Crystal & Case & Method & Remark & Packing density with the lowest energy per molecule among 2.59, 3.24 and 4.32 [molecules/nm²] \\
\hline
bare (10$\bar{1}$0)-oriented AlN surface & ordered monolayer of the phosphonic acid C11H25O3P (R-PO(OH)2 → RPO3H* + H*, R = undecyl, H* on a surface anion) & optB88-vdW on rev-vdW-DF2 geometries & this kind of calculation missed its lab check; at one density or more, protons moved, so the layer isn't quite the equation's product; at one density or more, the molecules pull a cation off the surface, and may etch it & 3.24 \\